Computed values

| Formula | Space group | Case | Theory | Remark | Result |
|---|---|---|---|---|---|
| skutterudite CeFe4P12 | - | - | r²SCAN | - | εs 37.7 |
| Ba2Bi2O2Se3 | C2/m | - | r²SCAN + spin-orbit coupling | The undoped crystal's own electrons and holes change the coefficient by 10 μV/K or more up to 10¹⁸ per cm³ at 900 K, and the second set's often at heavier doping and lower temperature too. Those values hang on the gap, and on giving electrons and holes the same relaxation time. r2SCAN usually makes a gap too narrow. HSE06 gives these bands a gap of 1.42 eV | intrinsic Seebeck coefficient at 600 K 33 μV/K; intrinsic Seebeck coefficient at 900 K 18 μV/K |
| K2PdP2 | No. 63 | n-type carriers | HSE06 + spin-orbit coupling | - | Seebeck coefficient at 300 K and a carrier concentration of 1e+18 cm⁻³ -705 μV/K; Seebeck coefficient at 300 K and a carrier concentration of 1e+19 cm⁻³ -507 μV/K; Seebeck coefficient at 300 K and a carrier concentration of 1e+20 cm⁻³ -311 μV/K; Seebeck coefficient at 300 K and a carrier concentration of 1e+21 cm⁻³ -132 μV/K |
| CoAsS | No. 31 | - | HSE06 + spin-orbit coupling | - | thermopower S (undoped, a direction, 600 K) 464 μV/K; thermopower S (undoped, a direction, 900 K) 340 μV/K; Sb (undoped, 600 K) 156 μV/K; Sb (undoped, 900 K) 78 μV/K; Sc (undoped, 600 K) 44 μV/K; Sc (undoped, 900 K) 27 μV/K |